{"formula": "GeBi2Te4", "case": "sheet, uniaxial strain of +1% parallel to the shortest primitive vector", "xc": "HSE06", "remark": "doubtful: the k-points may have missed a band edge, or a crossing of bands", "ionization energy [eV]": 5.47}